Computed values

| crystal | space group | system | theory | result |
|---|---|---|---|---|
| Zn4B6O12Se | I-43m | at 300 K | DFT-r2SCAN | lattice thermal conductivity at a crystallite size of 100 nm 6.5 W/m-K |
| C2HN3 | Cmc21 | at 300 K | DFT-r2SCAN | lattice thermal conductivity at a crystallite size of 100 nm 56 W/m-K; heat-capacity-weighted anharmonic phonon linewidth as a percentage of frequency 0.34 |
| N$_{12}$P$_{6}$SeZn$_{4}$ | I-43m, no. 217 | temperature: 300 K | DFT-r2SCAN | lattice thermal conductivity at a crystallite size of 100 nm 7.1 W/m-K; heat-capacity-weighted anharmonic phonon linewidth as a percentage of frequency 0.71 |
| KNiGa2(PO4)3·2H2O | C2/c | 300 K | r²SCAN+U | lattice thermal conductivity at a crystallite size of 100 nm 1.2 W/m-K; lattice thermal diffusivity 0.61 mm²/s; heat-capacity-weighted anharmonic phonon linewidth as a percentage of frequency 3.3 |